Within HSEsol, the neutral V(Si) defect (next to 4 Ge, 1 Hf, 5 Si and 4 Ti) in HfTi3Ge2Si6 [C2] (36-atom cell) is found to have a density of states within about 0.4 eV of the Fermi level of 0.324 states/eV per atom.

The Nb(Ti) defect in TiIrGe [P-62c] (1 in 12) was studied in HSE, where its density of states within about 0.4 eV of the Fermi level equals 0.227 states/eV per atom.

V2MoSe6 [P-1] was studied in rVV10, where its density of states within about 0.4 eV of the Fermi level equals 0.497 states/eV per atom.

Within r²SCAN, MgZrRhGa [F-43m] is found to have a density of states within about 0.4 eV of the Fermi level of 0.414 states/eV per atom.

The Sb(Se) defect (site 3 of 7) in Zr2Pt2SSe7 [P3m1] (1 in 21) was studied in HSE06+D3(BJ), where its density of states within about 0.4 eV of the Fermi level equals 0.146 states/eV per atom.

Within r²SCAN, the Si(Al) defect in ZrIn2Al [I4/mmm] (1 in 9) is found to have a density of states within about 0.4 eV of the Fermi level of 0.279 states/eV per atom.

Within LDA, Zr3NbC4 [Cmmm] is found to have a density of states within about 0.4 eV of the Fermi level of 0.254 states/eV per atom.

Within r²SCAN, the neutral V(Mg) defect in MgPtAs [F-43m] (48-atom cell) is found to have a density of states within about 0.4 eV of the Fermi level of 0.401 states/eV per atom.